Calculated properties

When Ca4MnN4 (P-1, triclinic) is calculated with DFT-r2SCAN, the field gradient Vzz (Mn) is 3.17 ×10²¹ V/m², the field gradient's asymmetry (Mn) is 0.84, the quadrupole coupling size (Mn) is 25.3 MHz and the highest NQR line (Mn) is 6.87 MHz.